Simulation summary

crystal, case, theory, remark, "Al 2p3/2 core ionization energy (relative to the vacuum level of the surface with no adsorbate, calibrated using one experimental peak) [eV]"
OH-terminated amorphous Al2O3 (7.2 OH nm⁻²), "surface Al atom (bonded to 5 O, and to O of the adsorbate; 1.9 Å below the adsorbate-free surface's top heavy atom) beside intact adsorbed SiMe3(OEt), areal coverage of 0.90 per square nanometer", r2SCAN ΔSCF on r2SCAN+rVV10 geometries, "its lab check passed, but had no case like this; one small patch, and a learned potential made the glass; the surface is metastable, as it has a lower form; its calibration, in a metal, may not carry over", 79.97